First-principles data

- MnCl2 (space group Pbcn): r2SCAN+U+rVV10 fit to orders, Monte Carlo Néel temperature from energy mapping 112 K; vs observed: MnCl2 (R-3m): Néel temperature = 2 K
- Mn2SeS (space group P-6m2), transition: Néel: r2SCAN+rVV10 fit to orders, Monte Carlo Néel temperature from energy mapping 544 K
- HgFeF₅ (space group Immm): r2SCAN+U fit to orders, Monte Carlo Néel temperature from energy mapping 39 K
- TlFeO₂ (space group Ima2), transition: Néel: r2SCAN+U fit to orders, Monte Carlo Néel temperature from energy mapping 746 K
- NaFeO2 (space group Pna21), transition: Néel: r2SCAN fit to orders, Monte Carlo Néel temperature from energy mapping 1029 K; vs observed: Néel temperature = 723 K (β, weak ferromagnetism sets in at same temperature)
- MgMnS₂ (space group Imm2), transition: Néel: r2SCAN+rVV10 fit to orders, Monte Carlo Néel temperature from energy mapping 241 K
- PbMn₂O₄ (space group Ama2), transition: Néel: r2SCAN+U+rVV10 fit to orders, Monte Carlo Néel temperature from energy mapping 83 K
- K2MgNiF6 (space group P4/mmm): r2SCAN+U fit to orders, Monte Carlo Néel temperature from energy mapping 77 K
- BaCo₂O₄ (space group Cmc2₁), transition: Néel: r2SCAN+U fit to orders, Monte Carlo Néel temperature from energy mapping 499 K
- MnPd₂F₆ (space group Pnnm), transition: Néel: r2SCAN+U fit to orders, Monte Carlo Néel temperature from energy mapping 283 K
- Tl₂NiMnCl₆ (space group P4/mmm), transition: Néel: PBE+U fit to orders, Monte Carlo Néel temperature from energy mapping 142 K
- CsFeO2 (space group I-42d), transition: Néel: r2SCAN+U fit to orders, Monte Carlo Néel temperature from energy mapping 845 K
- ordered W₀.₅Mo₀.₅F₃ (space group P4/mmm), transition: Néel: r2SCAN+U fit to orders, Monte Carlo Néel temperature from energy mapping 291 K
- perovskite KNiF₃, transition: Néel: r2SCAN+U fit to orders, Monte Carlo Néel temperature from energy mapping 192 K; vs observed: Néel temperature = 246 K (perovskite, single crystal)
- CrF₃ (space group R-3c): r2SCAN+U fit to orders, Monte Carlo Néel temperature from energy mapping 23 K; vs observed: Néel temperature = 69.8 K (VF3 type, canted antiferromagnet)
- KVF₃ (space group P6₃/mmc), transition: Néel: r2SCAN+U fit to orders, Monte Carlo Néel temperature from energy mapping 113 K; vs observed: KVF3 (perovskite, Pm-3m): Néel temperature = 120 K